hexagonal MgSiZn [No. 189] by HSE06 → lowest optical phonon frequency at Γ (imaginary shown as negative) 96.55 cm⁻¹
rhombohedral GaNTi2 [No. 160] by PBEsol → lowest optical phonon frequency at Γ (imaginary shown as negative) 121.6 cm⁻¹, phonon resistivity ρ_ph perpendicular to c at T = 300 K 18.08 μΩ·cm, phonon resistivity ρ_ph parallel to c at T = 300 K 41.04 μΩ·cm, electron-phonon coupling parameter 0.277, electron mean free path λ (300 K) 6.960 nm
trigonal Hf2Se3Te3Ti [No. 156], +3% [11-20] uniaxial strain by r2SCAN+D3(BJ) → lowest optical phonon frequency at Γ (imaginary shown as negative) 17.21 cm⁻¹
orthorhombic NbRu2Ta2W [No. 65], 20 GPa by HSE06 → lowest optical phonon frequency at Γ (imaginary shown as negative) 114.9 cm⁻¹
CsRbK2OI2 [I4mm] by N12 → lowest optical phonon frequency at Γ (imaginary shown as negative) 32.52 cm⁻¹, ε_∞ (isotropic average) 2.921, static refractive index n(0) averaged over directions 1.709
MgCd2Se3 [Cmc21], +2% biaxial strain in the (001) plane, other dimensions held by PBEsol → lowest optical phonon frequency at Γ (imaginary shown as negative) 39.71 cm⁻¹
monoclinic ordered Zn0.25Cd0.75S0.25Se0.5Te0.25 [No. 8], +3% [010] uniaxial strain by Stillinger-Weber (force field) → lowest optical phonon frequency at Γ (imaginary shown as negative) 67.12 cm⁻¹
cubic Co2Si [No. 225], +2% (001) biaxial strain, out-of-plane dimension fixed by PBEsol → lowest optical phonon frequency at Γ (imaginary shown as negative) 224.0 cm⁻¹